perovskite cesium cadmium fluoride (210), terminated by half a plane of CsF over CdF2
functional: r2SCAN
E − E$_{VBM}$ of occupied surface states: 0.13 eV
depth of empty surface states below the conduction band minimum: 0.22 eV
mean of the two principal surface stresses (tension positive): 0.2 N/m

delafossite CuLaO$_2$(02-21) [R-3m], terminated by a half-occupied layer of La, with O beneath
functional: r2SCAN
E − E$_{VBM}$ of occupied surface states: 0.15 eV
depth of empty surface states below the conduction band minimum: 0.51 eV
mean of the two principal surface stresses (tension positive): -0.2 N/m

C$_{13}$H$_{14}$Cl$_2$N$_2$Zn(1 0 -1) [P2$_1$/m], terminated by 2 H, with 2 H (out of C$_3$H$_4$Cl), Cl, 2 C, C$_3$H$_2$Cl (out of C$_3$H$_4$Cl), ZnC$_2$H$_2$, C$_2$H, H, 2 C and C$_2$N$_2$H$_4$ beneath
functional: r2SCAN+rVV10
E − E$_{VBM}$ of occupied surface states: 0.34 eV
mean of the two principal surface stresses (tension positive): 0.1 N/m

pseudobrookite-type TiGa$_2$O$_5$(0 1 1), terminated by a half-occupied layer of O, with GaTiO beneath
functional: r2SCAN
E − E$_{VBM}$ of occupied surface states: 0.25 eV
mean of the two principal surface stresses (tension positive): 2.7 N/m

alpha-Y$_2$Si$_2$O$_7$(0 1 -1), terminated by 3 O, with O beneath
functional: r2SCAN
E − E$_{VBM}$ of occupied surface states: 0.27 eV
depth of empty surface states below the conduction band minimum: 0.12 eV
mean of the two principal surface stresses (tension positive): 2.8 N/m

Mg2Cd3TeS4 [I-4m2], (001) surface, ending in half a plane of Te over Cd
functional: r2SCAN+rVV10
E − E$_{VBM}$ of occupied surface states: 0.49 eV
mean of the two principal surface stresses (tension positive): 1.2 N/m

AlMgLa$_3$S$_7$(10-10) [P6$_3$], S-terminated, with S and La beneath
functional: r2SCAN
E − E$_{VBM}$ of occupied surface states: 0.41 eV
mean of the two principal surface stresses (tension positive): 0.9 N/m

SrCaSiO4 [P21/m], (010) surface, ending in O over SrCaSiO2
functional: r2SCAN
E − E$_{VBM}$ of occupied surface states: 0.75 eV
mean of the two principal surface stresses (tension positive): -0.2 N/m